Computed values

Cl adatom on Rh(111) precovered with 7.0 Cl atoms per nm², 1.01 nm² cell | RPBE//rev-vdW-DF2 (remark: the same calculation in rev-vdW-DF2 missed its lab check on clean surfaces) | adsorption energy E_ads (negative = bound): -1.82 eV | change in E_ads with respect to the pristine surface (positive = less strongly bound): 1.14 eV
AsH3 adsorbed on bare rutile TiO2(110), coverage 0.87 per nm², intact | rev-vdW-DF2//r2SCAN+rVV10 (remark: not checked against measurements; depends on the slab's thickness) | adsorption energy (negative if bound): -0.58 eV